At the rev-vdW-DF2//r²SCAN+rVV10 level, the etch reaction NiCl2(s) + HI(g) → NiClI(g) + HCl(g) of bulk crystalline NiCl2 (R-3m) (remark: only r2SCAN+rVV10 has a lab check's verdict) shows an overall reaction energy per atom removed of 1.76 eV.
At the ωB97M-V//r²SCAN+rVV10 level, the reaction Zr* + 4 F* + pyridine(g) → ZrF4(py)(g) (py = pyridine) at the added Zr atom (originally bonded to 6 F) on β-ZrF4(100) carrying one extra ZrF4 formula unit (1.54 nm² cell) (remark: not checked against measurements) shows an overall reaction energy per atom removed of 0.92 eV.
According to rev-vdW-DF2//r²SCAN+rVV10, the reaction Al* + 3 F* + 3 SiH4(g) → Al vacancy + AlH3(g) + 3 SiH3F(g) at a top Al atom (originally bonded to 3 O and 3 F) on fluorinated α-phase Al2O3(0001) with 15.3 F per square nanometre (1.37 nm² cell) (remark: r2SCAN+rVV10 missed its lab check on which materials etch) has an overall reaction energy per atom removed of 5.81 eV.
At the HSE06-D3(BJ)//r²SCAN+rVV10 level, the reaction La* + 3 F* + SiI4(g) → La vacancy + LaF2I(g) + SiFI3(g) at a top La atom (originally bonded to 9 F) on LaF3(0001) facet (1.33 nm² cell) (remark: r2SCAN+rVV10 missed its lab check on which materials etch) shows an overall reaction energy per atom removed of 5.38 eV.